Measurements on V (Im-3m) at ambient pressure find a plasma energy of 4.92 eV (from infrared Drude fit, optical). At the LDA level, bcc vanadium (P = 12 GPa) shows a density of states within about 0.2 eV of the Fermi level of 1.583 states/eV per atom, a mean Fermi velocity of 4.465 10⁵ m/s, a Drude plasma energy (mean over directions) of 9.236 eV and a resistivity times mean free path, ρλ (mean over directions) of 3.097 10⁻¹⁶ Ω m².
According to PBE, Ag (silver) (space group Fm3̄m, No. 225) (P = 4.5 GPa) (remark: doubtful) has a density of states within about 0.2 eV of the Fermi level of 0.257 states/eV per atom.